{"compound": "manganese nickel aluminum silicide MnNiAlSi", "space_group": "No. 216", "method": "DFT-PBE", "remark": "without LO-TO splitting", "highest-frequency Γ mode without LO–TO splitting [1/cm]": 348}
{"compound": "titanium molybdenum nitride Ti3MoN2", "space_group": "No. 44", "method": "PET-OMAD-S (machine-learned potential)", "remark": "without LO-TO splitting", "highest-frequency Γ mode without LO–TO splitting [1/cm]": 654}